SbAs$_5$S$_3$Se$_6$ (space group Cm), +3% uniaxial strain along [100]
functional: rev-vdW-DF2
E$_{strain}$: 5.196 meV per atom
uniaxial stress (tension positive): 2.272 GPa

SrMgSn2Se4 (space group Cmmm), +3% biaxial strain in the (100) plane
functional: r2SCAN-L
E$_{strain}$: 12.57 meV per atom
average in-plane stress (tensile positive): 2.615 GPa

Cs$_2$U$_2$O$_7$ (space group C2/m), +0.75% biaxial strain in the (001) plane
functional: DFT (PBEsol)
E$_{strain}$: 1.313 meV per atom
average in-plane stress (tensile positive): 1.420 GPa

Pt$_4$CoCuAl$_6$ (space group I4/mmm), +1% biaxial strain in the (001) plane, other dimensions held
functional: PET-OMAD-S (machine-learned potential)
E$_{strain}$: 2.896 meV per atom
average in-plane stress (tensile positive): 3.331 GPa

AgCuIn$_2$S$_4$ (space group I$\bar{4}$2m), +1.12% shear strain between [001] and [110]
functional: DFT (PBEsol)
E$_{strain}$: 0.253 meV per atom
τ$_{shear}$: 0.326 GPa

RbCr$_5$S$_8$ (space group C2/m), +0.5% biaxial strain in the (001) plane
functional: PET-OMat-S (machine-learned potential)
E$_{strain}$: 0.384 meV per atom
average in-plane stress (tensile positive): 0.635 GPa

Ti2CoNiSi2 (space group R3m), +3% biaxial strain in the (0001) plane
functional: r2SCAN+rVV10
E$_{strain}$: 17.11 meV per atom
average in-plane stress (tensile positive): 5.912 GPa

monoclinic InNbO$_4$, -1% biaxial strain in the (001) plane
functional: DFT (PBEsol)
E$_{strain}$: 2.316 meV per atom
average in-plane stress (tensile positive): -2.836 GPa